With r2SCAN+rVV10, we obtain for HgCdO2 [C2/m] a highest AO figure of merit for longitudinal acoustic waves of 17.65 10⁻¹⁵ s³/kg, a Brillouin figure (n⁷p²/ρv)_max of 406.2 10⁻⁹ m² s/kg, a mean refractive index change per unit pressure of 24.69 10⁻³ per GPa and a max. stress optical coefficient (SOC) of 36.4 per TPa. Calculations on disodium pentasulfide [#62] with r2SCAN+rVV10 yield a highest AO figure of merit for longitudinal acoustic waves of 80.99 10⁻¹⁵ s³/kg, a Brillouin figure (n⁷p²/ρv)_max of 1777.4 10⁻⁹ m² s/kg, a mean refractive index change per unit pressure of 48.22 10⁻³ per GPa and a max. stress optical coefficient (SOC) of 46.2 per TPa. Calculations on AsCl6Rb [#216] with r2SCAN+rVV10 yield a highest AO figure of merit for longitudinal acoustic waves of 135.39 10⁻¹⁵ s³/kg, a Brillouin figure (n⁷p²/ρv)_max of 894 10⁻⁹ m² s/kg, a mean refractive index change per unit pressure of 79.17 10⁻³ per GPa and a max. stress optical coefficient (SOC) of 44.43 per TPa. Calculations on CsInO2 [#122] with r2SCAN+rVV10 yield a highest AO figure of merit for longitudinal acoustic waves of 6.10 10⁻¹⁵ s³/kg, a Brillouin figure (n⁷p²/ρv)_max of 95.8 10⁻⁹ m² s/kg, a mean refractive index change per unit pressure of 7.18 10⁻³ per GPa and a max. stress optical coefficient (SOC) of 22.9 per TPa. Calculations on LiMg6AlO8 [Fm-3m] with r2SCAN+rVV10 yield a highest AO figure of merit for longitudinal acoustic waves of 0.45 10⁻¹⁵ s³/kg, a Brillouin figure (n⁷p²/ρv)_max of 0.9 10⁻⁹ m² s/kg, a mean refractive index change per unit pressure of -1.17 10⁻³ per GPa and a max. stress optical coefficient (SOC) of 2.64 per TPa. With r2SCAN+rVV10, we obtain for Li6Nb2O7 [#2] a highest AO figure of merit for longitudinal acoustic waves of 14.79 10⁻¹⁵ s³/kg, a Brillouin figure (n⁷p²/ρv)_max of 1624 10⁻⁹ m² s/kg, a mean refractive index change per unit pressure of 5.03 10⁻³ per GPa and a max. stress optical coefficient (SOC) of 13.88 per TPa. Calculations on CsGaTe2 [#140] with r2SCAN+rVV10 yield a highest AO figure of merit for longitudinal acoustic waves of 157.00 10⁻¹⁵ s³/kg, a Brillouin figure (n⁷p²/ρv)_max of 1713 10⁻⁹ m² s/kg, a mean refractive index change per unit pressure of 58.51 10⁻³ per GPa and a max. stress optical coefficient (SOC) of 79.05 per TPa. With r2SCAN+rVV10, we obtain for rock-salt magnesia a highest AO figure of merit for longitudinal acoustic waves of 0.54 10⁻¹⁵ s³/kg, a Brillouin figure (n⁷p²/ρv)_max of 2.6 10⁻⁹ m² s/kg, a mean refractive index change per unit pressure of -1.39 10⁻³ per GPa and a max. stress optical coefficient (SOC) of 2.64 per TPa. With r2SCAN+rVV10, we obtain for MgGeP2 [I-42d] a highest AO figure of merit for longitudinal acoustic waves of 15.33 10⁻¹⁵ s³/kg, a Brillouin figure (n⁷p²/ρv)_max of 70.2 10⁻⁹ m² s/kg, a mean refractive index change per unit pressure of -7.01 10⁻³ per GPa and a max. stress optical coefficient (SOC) of 32.7 per TPa. With r2SCAN+rVV10, we obtain for O4Y2 [#12] a highest AO figure of merit for longitudinal acoustic waves of 0.78 10⁻¹⁵ s³/kg, a Brillouin figure (n⁷p²/ρv)_max of 67.0 10⁻⁹ m² s/kg, a mean refractive index change per unit pressure of 2.77 10⁻³ per GPa and a max. stress optical coefficient (SOC) of 35.7 per TPa. With r2SCAN, we obtain for chalcopyrite CdSiAs2 [I-42d] a highest AO figure of merit for longitudinal acoustic waves of 88.74 10⁻¹⁵ s³/kg, a Brillouin figure (n⁷p²/ρv)_max of 585.8 10⁻⁹ m² s/kg, a mean refractive index change per unit pressure of -20.78 10⁻³ per GPa and a max. stress optical coefficient (SOC) of 49.25 per TPa. With r2SCAN+rVV10, we obtain for MoO9Te3 [#148] a highest AO figure of merit for longitudinal acoustic waves of 108.00 10⁻¹⁵ s³/kg, a Brillouin figure (n⁷p²/ρv)_max of 1280.5 10⁻⁹ m² s/kg, a mean refractive index change per unit pressure of 35.31 10⁻³ per GPa and a max. stress optical coefficient (SOC) of 17.63 per TPa. Calculations on K4La4S11SeTl8 [#6] with r2SCAN+rVV10 yield a highest AO figure of merit for longitudinal acoustic waves of 696.60 10⁻¹⁵ s³/kg, a Brillouin figure (n⁷p²/ρv)_max of 3134.1 10⁻⁹ m² s/kg and a mean refractive index change per unit pressure of 87.01 10⁻³ per GPa. With r2SCAN, we obtain for Ga5LuNd2O12 [#98] a highest AO figure of merit for longitudinal acoustic waves of 0.39 10⁻¹⁵ s³/kg, a Brillouin figure (n⁷p²/ρv)_max of 1.9 10⁻⁹ m² s/kg, a mean refractive index change per unit pressure of -0.75 10⁻³ per GPa and a max. stress optical coefficient (SOC) of 3.12 per TPa. Calculations on H3PtSr [#15] with r2SCAN+rVV10 yield a highest AO figure of merit for longitudinal acoustic waves of 168.55 10⁻¹⁵ s³/kg, a Brillouin figure (n⁷p²/ρv)_max of 3341.6 10⁻⁹ m² s/kg, a mean refractive index change per unit pressure of 35.54 10⁻³ per GPa and a max. stress optical coefficient (SOC) of 58.4 per TPa. With r2SCAN+D4, we obtain for mercury(II) metavanadate [#60] a highest AO figure of merit for longitudinal acoustic waves of 8.60 10⁻¹⁵ s³/kg, a Brillouin figure (n⁷p²/ρv)_max of 412.6 10⁻⁹ m² s/kg, a mean refractive index change per unit pressure of 6.44 10⁻³ per GPa and a max. stress optical coefficient (SOC) of 21.2 per TPa.